- C6Si5Sn (space group Cm), gallium on the silicon site (site 1 of 5), substituted fraction x = 1/10: GFN1-xTB (tight binding) calculated largest gap near E_F 1.576 eV, calculated HOMO-LUMO energy gap ΔE_HL 0.000 eV